First-principles data

## LaYV2O8 (space group I-4m2)
r2SCAN meta-GGA results
La 5d electron count per atom (filled states): 1.1
occupied La 5d band centre relative to the VBM: -2.43 eV
La 4f electron count per atom (filled states): 0.2
occupied La 4f band centre relative to the VBM: -1.46 eV
Y 4d electron count per atom (filled states): 1.1
occupied Y 4d band centre relative to the VBM: -2.42 eV

## Mg4P6N12Se (space group I-43m)
r2SCAN meta-GGA results
average Bader volume per Mg atom: 5.6 Å3
average Bader volume per P atom: 3.4 Å3
average Bader volume per N atom: 16.8 Å3
average Bader volume per Se atom: 45.1 Å3

## MgHfIr2 (space group Fm-3m)
r2SCAN meta-GGA results
bare Drude plasma energy: 1.64 eV
lowest volume plasmon energy Ep: 16.48 eV
plasmonic quality factor −ε1/ε2 at 633 nm: 0.73
absorptance averaged over the solar spectrum in the opaque limit: 39 %
luminous transmittance of a 10 nm thick film: 40 %
avg. Im ε_inter for λ from 800 to 2500 nm: 63

## La2RhIr4B4 (space group Fmmm), Mössbauer hyperfine parameters of 193Ir
r2SCAN meta-GGA results
⟨δ⟩ relative to Ir metal: 0.32 mm/s

## Th2Cd3Pb3 (space group Pmmm)
r2SCAN meta-GGA results
absorption cross section per unit volume of a small sphere in water from 400 to 700 nm: 19 μm²/μm³
absorption cross section per unit volume of a small sphere in water from 700 to 1350 nm: 4.1 μm²/μm³

## CaPd4P3 (space group P4/mmm)
r2SCAN meta-GGA results
main component Vzz of the EFG tensor at Ca: -0.60 ×10²¹ V/m²
ηQ(Ca): 0.00
absolute value of the nuclear quadrupole coupling constant of calcium: 0.590 MHz
highest zero-field quadrupole resonance frequency of the Ca nuclei: 0.126 MHz

## TlSe-type InGaSe2 (space group I4/mcm)
HSE06 hybrid DFT results
calculated Eg (with SOC): 0.00 eV

## CsBe2ScF8 (space group R-3)
r2SCAN meta-GGA results
energy difference between the first and second conduction bands: 0.00 eV
hole effective mass mh*: 29 m₀
m*_DOS,h: 35 m₀
valence band effective density of states Nv at 300 K: 5.3e+21 cm^-3
energy separation between the two highest valence bands: 0.00 eV

## Sr3Zn4Ge4 (space group Immm)
r2SCAN meta-GGA results
R(450 nm): 54 %
R(550 nm): 48 %
R(633 nm): 44 %
R(650 nm): 43 %

## La4MgNi (space group F-43m)
r2SCAN meta-GGA results
NN La–Ni separation: 2.90 Å
first-neighbor distance r(Mg–Mg): 3.14 Å
NN La–Mg separation: 3.49 Å

## Sc3Ga4Al2 (space group C2/m)
r2SCAN meta-GGA results
NN Ga–Al separation: 2.50 Å
NN Sc–Ga separation: 2.87 Å

## MgFeRhIr (space group F-43m)
r2SCAN meta-GGA results
average Bader volume per Mg atom: 4.7 Å3
average Bader volume per Fe atom: 10.4 Å3
average Bader volume per Rh atom: 18.5 Å3
average Bader volume per Ir atom: 22.0 Å3